[LDA] CoPdAs [Pnma]: formation energy = -0.39 eV/atom
[r2SCAN] MgMo5Se8 [F-43m]: formation energy = -0.39 eV/atom
[PBEsol] ZnCd₂Sc [Fm3̄m]: formation energy = -0.19 eV/atom
[PBEsol] AlCd₂AgSe₄ [P1], P1 order with 50% unlike pairs: formation energy = -0.52 eV/atom
[rMS-RPBEl] YW4Cu3O12 [Im-3] (remark: doubtful: it includes the strain energy of another functional's geometry): formation energy = -1.37 eV/atom
[HSE06] Zn₄PbS₃Te₂ [I4/mmm] (remark: doubtful: it includes the strain energy of another functional's geometry): formation energy = -0.36 eV/atom
[HSE06] ordered RuMoSi₁.₅Ge₀.₅ [P4mm]: formation energy = -0.32 eV/atom
[AM05] ZnMn₃C₂ [P6₃/mmc], spins ferromagnetic (remark: doubtful: it includes the strain energy of another functional's geometry): formation energy = -0.05 eV/atom
[PET-OMAD-S+D3(BJ) (machine-learned potential)] Sb₄Se₂S₃ [C2/c]: formation energy = -0.13 eV/atom
[r2SCAN] Cu2Ga2Sn [P-3m1]: formation energy = 0.08 eV/atom
[PET-OMAD-S (machine-learned potential)] Zn₄RuLa [F4̄3m]: formation energy = -0.16 eV/atom
[PBEsol] Ca₂N₂S [C2/c]: formation energy = -1.21 eV/atom
[SCAN] ordered GeHgS₀.₅Te₁.₅ [P4/mmm] (remark: doubtful: it includes the strain energy of another functional's geometry): formation energy = -0.05 eV/atom
[MS2] Ga₂MgTe₄ [P4̄2m] (remark: doubtful: it includes the strain energy of another functional's geometry): formation energy = -0.48 eV/atom
[PET-OMat-S (machine-learned potential)] ordered NaPt₂Se₀.₅S₂.₅ [Cm]: formation energy = -0.62 eV/atom
[LDA] Bi₂Au₂Ba [P2₁/m] (remark: doubtful: it includes the strain energy of another functional's geometry): formation energy = -0.50 eV/atom
[PBEsol] Co₂VY₂ [Immm]: formation energy = -0.16 eV/atom
[r2SCAN] Co3PtN [P-4m2] (remark: not the ground state): formation energy = 0.04 eV/atom
[LDA] TiNb2AlC2 [P63/mmc]: formation energy = -0.74 eV/atom
[rSCAN] Ag₃PSe₄ [P4̄3m]: formation energy = -0.09 eV/atom
[PBEsol] Ru₂GdGeSi [I4mm]: formation energy = -0.80 eV/atom
[AM05] Mo₂VC₂ [R3̄m] (remark: doubtful: it includes the strain energy of another functional's geometry): formation energy = -0.28 eV/atom
[MACE-MPA-0 (machine-learned potential)] LaRh2P [Cmmm]: formation energy = -1.05 eV/atom
[PBEsol] ordered HgSn₀.₅Ge₀.₅P₂ [I4̄]: formation energy = 0.01 eV/atom
[PET-OMat-S (machine-learned potential)] Fe10CoPt [P-1]: formation energy = -0.04 eV/atom
[RPA@PBEsol] FeZrH [Pmma] (remark: doubtful: it includes the strain energy of another functional's geometry): formation energy = -0.23 eV/atom
[r2SCAN] Ca2LaRuO6 [C2/m]: formation energy = -2.65 eV/atom
[HSE06] Cu₂Nb [Fd3̄m]: formation energy = 0.15 eV/atom
[MS2] ZnAuSrAs₂ [I4̄m2] (remark: doubtful: it includes the strain energy of another functional's geometry): formation energy = -0.52 eV/atom
[HSE06] Al₃Cu₅Ni₄ [P3m1]: formation energy = -0.27 eV/atom
[HSE06] BaSr₂BN₃ [P4/mmm] (remark: doubtful: it includes the strain energy of another functional's geometry): formation energy = -0.87 eV/atom
[PBEsol] Ni4GaSn2Sb [I4/mmm]: formation energy = 0.06 eV/atom